Q: What does r2SCAN+rVV10 give for In2MgTe3 in No. 71?
A: The total magnetic moment per atom is 0.0 Bohr magnetons per atom.

Q: What does r2SCAN give for Ba6AuInN2 in P21/m?
A: The E_form is -0.6 eV per atom.

Q: What does r2SCAN+rVV10 give for K7Rb5Se6 in No. 38?
A: The E_form is -1.2 eV per atom.

Q: What does Boltzmann equation in PET-MAD, on a structure that the potential relaxed and DFT didn't give for YSiTe3 in No. 148 (temperature: 300)?
A: The κ_C/(κ_P + κ_C) at 300 K (phonon BTE, ML potential) is 2 %, the MLIP-BTE ratio of four-phonon to total scattering for heat-conducting modes at T = 300 K is 8 % and the mean free path above which phonons carry half of the heat at 300 K (Boltzmann transport, machine-learned potential) is 65.2 nm.

Q: What does r2SCAN give for BiIrY in No. 216?
A: The E_form is -0.7 eV per atom.

Q: What does r2SCAN+rVV10 give for In4Ca5Rb6Cl20 in No. 1?
A: The total magnetic moment per atom is 0.0 Bohr magnetons per atom.

Q: What does a learned potential, quasi-harmonic to first order, on a structure that the potential relaxed and DFT didn't give for PrPd2Hg4Tl3 in I-4m2?
A: The mean linear thermal expansivity at 300 K calculated with a machine-learned force field (MLFF) is 19.7 ×10⁻⁶ K⁻¹, the MLIP-predicted mode-averaged Gruneisen parameter at T = 300 K is 2.38, the thermal pressure coefficient αK_T at 300 K (MLIP) is 4.21 MPa/K, the MLIP-predicted coefficient of thermal expansion α_a at 300 K is 18.9 ×10⁻⁶ K⁻¹, the b-axis CTE at 300 K (ML potential) is 18.9 ×10⁻⁶ K⁻¹ and the α_c (300 K, MLIP) is 21.3 ×10⁻⁶ K⁻¹.

Q: What does r2SCAN+rVV10 give for SbSiTe3 in No. 148?
A: The E_form is -0.1 eV per atom.

Task: estimate the PBEsol, Reuss's bound at 300 K result for ordered Ga0.125Al0.875 in No. 123.
Answer: Reuss-averaged bulk modulus at 300 K (PBEsol) 71 GPa

Task: estimate the r2SCAN result for Mg2Pt2Sn in P-3m1.
Answer: calculated E_g 0.0 eV

Task: estimate the PBEsol result for GaBaGe in No. 156.
Answer: E_form -0.6 eV per atom

Task: estimate the r2SCAN result for NiLi2H4 in No. 139.
Answer: E_form -0.3 eV per atom

Q: What does r2SCAN give for NbNa3O4 in No. 31?
A: The shear modulus is 16.3 GPa and the E is 43.6 GPa.

Task: estimate the HSE06 result for BeHg2BiF7 in No. 2 (remark: without LO-TO splitting).
Answer: top zone-centre optical mode 826 cm⁻¹

Q: What does r2SCAN give for Sb5Te4 in No. 12?
A: The atomic volume is 34 Å^3/atom.

As measured, FeCu3S8 (fukuchilite, pyrite group, Pa-3) has a density of 4.8 g/cm³ (calculated from X-ray cell).
Task: estimate the r2SCAN result for FeCu3S8 in No. 148.
Answer: D_calc 4.55 g/cm^3, E_compound − E_competing phases 21 meV per atom, cohesive energy per atom 3.59 eV per atom and DOS(E_F) 0.36 per eV per atom